Calculated properties

Cu(100), with half a layer of Cl in fourfold hollows (c(2×2)), surface Cu atom (bonded to 2 Cl and 8 Cu; 1.7 Å below the surface's top heavy atom; one of 16 alike) | PBEsol ΔSCF on r2SCAN+rVV10 geometries | BE(Cu 2p3/2) relative to the Fermi edge with single-line experimental calibration: 932.46 eV | XPS chemical shift of Cu 2p3/2 from the substrate component: -0.35 eV